- (0001)-oriented β-Si3N4 with surface concentrations of 6.0 × 10¹⁴ NH2/cm² and 6.0 × 10¹⁴ NH/cm², O atom (in C8H8O2Ru; bonded to C; one of 2 alike) of the adsorbed product of the step Ru(chd)(CO)3 → Ru(chd)(CO)2* + CO (chd = 1,3-cyclohexadiene), areal coverage of 0.67 per square nanometer: r²SCAN ΔSCF on r²SCAN+rVV10 geometries (remark: its lab check passed, but had no case like this; the product may have lower forms) O 1s core-level binding energy (CLBE, from the surface's pre-adsorption vacuum level, aligned to one measured peak) 536.75 eV
- 4H-SiC (P63mc), boron interstitial, 4H polytype, charge +3, C3v symmetry, local vibrational mode: the highest of 2, in a phonon gap: r²SCAN (remark: its lab check passed, but had no case like this) vibrational frequency in the harmonic approximation 658 cm-1, harmonic LVM frequency for ¹⁰B instead of ¹¹B at the defect B site 665 cm-1
- bare W(110) versus amorphous Si3N4 with 4.3 NH2 and 4.3 NH per nm², initial uptake of tetrakis(dimethylamido)hafnium after the inhibitor acetylacetone (enol) (100 Pa; a layer with a one-molecule gap in each cell wherever it stays), precursor pressure of 10 Pa: transition-state theory on rev-vdW-DF2//r²SCAN+rVV10 (no better than guessing on published processes) (remark: this method missed its lab check on sticking probabilities; first steps on ideal surfaces, not a film's selectivity; one patch of a glass that a learned potential made; the slab has a lower form; this approach missed its lab check on selectivity; uptake on W(110) is rough) log10 uptake rate on W(110) minus log10 uptake rate on Si3N4 at 150 °C -2.1, log10 uptake rate on W(110) minus log10 uptake rate on Si3N4 at 250 °C -1.7, log10 uptake rate on W(110) minus log10 uptake rate on Si3N4 at 350 °C -1.5
- ferroelectric orthorhombic HfO2, tantalum atom occupying a hafnium lattice site, total magnetization (μB): 1 for q = -4, 0 for q = -5: DD-r²SCAN (remark: an unsure charge correction; such barriers missed their lab check, and real ones can be far lower) Eb,n (classical, CC diagram, q = -4 before capture) 0.01 eV, nonradiative electron capture barrier in the Marcus approximation, charge state -4 before capture 0.01 eV
- gaseous BF2(NH2), name: aminodifluoroborane: ωB97M-V//ωB97X-D3(BJ) (remark: not checked against measurements) IP_ad 10.94 eV
- 2H-WS2 (P63/mmc), iron atom occupying a tungsten lattice site: DD-RSH-CAM nearest-neighbour distance dNN of Fe (neighbour: S), charge 0 2.42 Å, iron displacement from the lattice site in the 0 charge state 0.02 Å, nearest-neighbour distance dNN of Fe (neighbour: S), charge -1 2.42 Å, iron displacement from the lattice site in the -1 charge state 0.05 Å, nearest-neighbour distance dNN of Fe (neighbour: S), charge -2 2.40 Å, iron displacement from the lattice site in the -2 charge state 0.04 Å
- the transition state in the aqueous cleavage of the Si-O bond of Si(CH3)2(OH)-OSiH3 (a cluster model of a low-k organosilicate) by H3PO4, 3 further explicit waters, etchant at 1 mol/L, direct path with no adduct; at this point: Si-O forms, Si-O breaks and 2 H transfers: ωB97M-V/SMD//B3LYP-D4 WBI of the Si–O bond to the leaving group 0.40, IAO partial charge of the central Si 1.64 e, net atomic charge of the leaving O from IAO population analysis -0.94 e, Si-O WBO (bond being formed) 0.43
- Ir(111) with a quarter monolayer of O adsorbed at fcc hollows in a (2×2) pattern, Sn atom (bonded to 4 N, and to O and Ir of the surface) of intact adsorbed Sn(NMe2)4, areal coverage of 0.98 per square nanometer: PBEsol ΔSCF on r²SCAN+rVV10 geometries (remark: not checked against measurements; partly dissociated, with a bond stretched by over 18%) core-level Sn 3d5/2 binding-energy shift (relative to Sn bonded to 4 N in gaseous Sn(NMe2)4, after adding the adsorbate-free surface's work function) -0.37 eV
- an isolated pair of neutral He and S atoms, lowest electronic state found, relative to the separate atoms: scalar-relativistic CCSD(T) (remark: not checked against measurements) interaction energy at a separation of 0.05 Å 6613.9 eV, interaction energy at a separation of 0.07 Å 4239.0 eV, interaction energy at a separation of 0.1 Å 2536.4 eV, interaction energy at a separation of 0.125 Å 1787.6 eV, interaction energy at a separation of 0.15 Å 1320.9 eV, interaction energy at a separation of 0.2 Å 800.3 eV
- the reaction CH3C(CH3)(O)N* → CH3C(CH3)N* + O* on Cu(111): rev-vdW-DF2 (remark: this method missed its lab check) activation energy from the adsorbed reactant 0.19 eV
- sinoite (Si2N2O), complex formed by the hydrogen interstitial and a phosphorus atom occupying a silicon lattice site, charge 0, atom: P with 1 H at 1.42 Å, 1 O at 1.61 Å and 3 N at 1.69 to 1.89 Å, part of the defect: PBEsol ΔSCF on r²SCAN geometries (remark: such values missed their lab check, which had only other elements) P 2p binding energy minus that of phosphorus substituting for silicon in charge state +1 -1.76 eV
- centrosymmetric orthorhombic (Pbcn) HfO2 with Ca dopants on 3.12% of the metal sites and dopant-compensating vacancies on 1.56% of the O sites, coherent with the (001) plane of the polar phase at -2% biaxial strain, in its own most stable orientation, one SQS supercell (Hf31CaO63): HSE06 on r²SCAN+rVV10 geometries (remark: not checked against measurements) calculated band gap (counting any defect levels) 5.29 eV
- amorphous-phase InGaZnO4, In atom (bonded to 5 O at 2.06 to 2.17 Å), defect-free, melt-quenched sample 7: r²SCAN with semicore states (remark: such values missed their lab check, which had only other elements; a learned potential made the glass) ¹¹⁵In NMR quadrupolar coupling parameter C_Q 301 MHz
- HfSiO4 (I41/amd), N on O's site, charge +3, spin 1, about C1 symmetry, nucleus: O with 1 Si at 1.63 Å and 2 Hf at 2.10 to 2.34 Å, 2.69 Å from the atom with the most spin: r²SCAN on HSE06 geometries (remark: this charge is never the stable one; a lower, rearranged state exists; in a test radical the isotropic part was over 25% off the all-electron value) isotropic part of the ¹⁷O hyperfine tensor -5.55 MHz, ¹⁷O anisotropic HFCC A_aniso (A∥ = A_iso + 2A_aniso) -2.65 MHz
- alpha-quartz SiO2, complex formed by a carbon atom occupying an oxygen lattice site and an arsenic atom occupying a silicon lattice site, charge 0, spin 1/2, about C1 symmetry, nucleus: Si with 4 O at 1.60 to 1.64 Å, 2.81 Å from the atom with the most spin: PBEsol on HSE06 geometries atomic spin population (Voronoi partitioning) 0.016 electrons
- [Al(C6H8N3O2)(H2O)3]²⁺ dissolved in water, octahedral, singlet, ligand bound by 1 amine N, 1 carboxyl O and 1 ring N, protonated at ring N; ligand, in any protonation state: L-histidinate: ωB97M-V/SMD//B3LYP-D4 with no outer waters Wiberg bond index between Al and the carboxyl O of the ligand 0.43, Al–N(ring) Wiberg bond index 0.42, Al–ligand Wiberg bond order (amine N donor) 0.36, lowest Al–O(H2O) WBI 0.35, Al–H₂O Wiberg bond order (highest value) 0.37
- Mo(CH3C(CH2)(CH3)N) adsorbed on Si-terminated hexagonal MoSi2(10-11): optB88-vdW//rev-vdW-DF2 (remark: the same calculation in rev-vdW-DF2 missed its lab check) reaction energy to form it from solid molybdenum and gaseous CH4, NH3 and H2 2.56 eV
- t-phase HfO2 (P42/nmc) with 50 cation % Zr filled layer by layer into adjacent cation planes stacked along [100] of the polar phase, relaxed lattice, Hf16Zr16O64 simulation cell: DFT-LDA (remark: not checked against measurements) orientationally averaged ε∞ 5.41
- W(110), with half a layer of O in threefold hollows (2×1) versus amorphous SiO2 with 4.1 OH per nm², initial uptake of HfCl4 with no inhibitor, precursor pressure of 10 Pa: transition-state theory on optB88-vdW//r²SCAN+rVV10 (no better than guessing on published processes) (remark: r2SCAN+rVV10 missed its lab check on sticking probabilities; first steps on ideal surfaces, not a film's selectivity; one patch of a glass that a learned potential made; the slab has a lower form; this approach missed its lab check on selectivity; uptake on O-covered W may be too high) log10 of the uptake rate on O-covered W over that on SiO2 (150 °C) 0.0, log10 of the uptake rate on O-covered W over that on SiO2 (250 °C) -0.4
- organosilicate glass (SiCOH) with one methyl group to each Si (modelled as Si22C22O33H66), reaction Si-O + NH3 → Si-NH2 + H-O of one molecule with one Si-O bond, at one 1.63 Å bond picked for a low transition state, with the attacked Si bonded to 3 O and 1 C, and the leaving O to 2 Si at an angle of 140° to the bond, in the product: r²SCAN+rVV10 (remark: the glass is a bond-switching model) distance between the attacked Si and the leaving O 3.41 Å, interatomic distance from the attacked Si center to the N of the reacting molecule 1.72 Å, distance between the N of the molecule and the transferred H 1.82 Å, r(leaving O···transferred H) 0.99 Å
- IrCl* + H* → Ir* + HCl* on the Si-terminated IrSi(011) surface (lattice parameters b < a < c): RPBE//rev-vdW-DF2 (remark: this method puts whole depositions too far uphill) ΔE_rxn (species adsorbed separately) 1.30 eV
- amorphous Al2O3 with 7.2 OH per nm², surface Al atom (bonded to 5 O, and to N of the adsorbate; 1.9 Å below the adsorbate-free surface's top heavy atom) beside intact adsorbed 1,2,4-triazole, coverage 0.90 per nm²: HSE06 ΔSCF on r²SCAN+rVV10 geometries (remark: one small patch, and a learned potential made the glass; the surface is metastable, as it has a lower form; its calibration, in a metal, may not carry over) Al 2p3/2 core-level binding energy (CLBE, from the surface's pre-adsorption vacuum level, aligned to one measured peak) 79.67 eV
- the reaction Ta((CH3)3CN)(N(CH3)2)3(g) + 6 Al(C2H5)3(g) → Al3Ta(s) + 3 Al(N(CH3)2)(C2H5)2(g) + (CH3)3CNH2(g) + 12 C2H4(g) + 5 H2(g): ωB97M-V with measured sublimation enthalpies and rev-vdW-DF2's formation energy of the solid (remark: this method missed its lab check) ΔrH(298 K) 7.86 eV
- CH2CHC + O → CHCHC + OH reaction with all species adsorbed on Co(0001): harmonic transition-state theory on RPBE//rev-vdW-DF2 log10 of the forward rate constant in s⁻¹ at 200 °C, per site at unit coverages 1.4, log10 of the forward rate constant in s⁻¹ at 300 °C, per site at unit coverages 3.5, log10 of the forward rate constant in s⁻¹ at 400 °C, per site at unit coverages 5.0, log10 kb (s⁻¹ per site, unit coverages) at 300 °C 5.5